In2Ga2S3Te (Pm); LDA (remark: doubtful: it relaxed to a cell whose proportions differ from the given one's by over 8%); formation energy per atom: -0.5 eV/atom